Simulation summary

Calculations on C migration by the interstitial mechanism in TaSi2 in P6222 (in the fastest direction, along [001], under 1 bar each of CH4 and H2, as if the solution stayed dilute and no compound formed) with RPBE + harmonic transition-state theory on rescaled r2SCAN geometries and vibrations (remark: not checked against measurements) yield a log₁₀ of the permeability Φ (atoms m⁻¹ s⁻¹) at 100 °C of -40.3, a log₁₀ of the permeability Φ (atoms m⁻¹ s⁻¹) at 400 °C of -9.9 and a log₁₀ of the permeability Φ (atoms m⁻¹ s⁻¹) at 800 °C of 4.4.